At the HSE06 level, fluorine in an interstitial position (Fᵢ) in monoclinic As₂Se₃ (remark: a lower state may be missing; a charge may not be stable; the guest may have taken a host atom's site; this method missed its lab check) shows a (+1/+3) CTL above the VBM of 0.06 eV and a (+1/+3) CTL below the CBM of 2.00 eV.
According to r2SCAN, nitrogen incorporated in place of oxygen in an amorphous oxide of In, Ga and Zn in the atomic ratio 2:1:3 (O site, d(O–In) = 2.10, 2.10, 2.26 Å and d(O–Zn) = 2.17 Å in the defect-free cell) (remark: a learned potential made the glass; not checked against measurements, and a related check on crystals missed; one site in one model) has a (-1/+1) CTL above the VBM of 0.85 eV.
At the HSE06 level, O at an interstitial site in a-InGaZnO₄ (peroxide when q = 0, with d(O–In) = 2.16, 2.40 Å for one O, d(O–Ga) = 1.86 Å and d(O–In) = 2.24 Å for the other) (remark: a learned potential made the glass; not checked against measurements, and a related check on crystals missed; one site in one model) shows a (-2/0) CTL above the VBM of 1.11 eV.
According to r2SCAN, a silver atom occupying a gallium lattice site (Ag_Ga) in beta-Ga₂O₃ [C2/m, No. 12] (Ga sublattice position coordinated by 6 O atoms, mean separation 2.00 Å, total spin magnetization 1 μB (charge state +1), 2 μB (charge state 0)) (remark: this method missed its lab check) has a (0/+1) CTL above the VBM of 0.49 eV and a (0/+1) CTL below the CBM of 2.53 eV.